MgZn3Cd2O6 [Cm]
functional: SevenNet-0 (machine-learned potential)
volume: 14 Å³/atom

PbSnTeSe [P4/mmm, no. 123]
functional: PET-OMat-S (machine-learned potential)
volume: 32 Å³/atom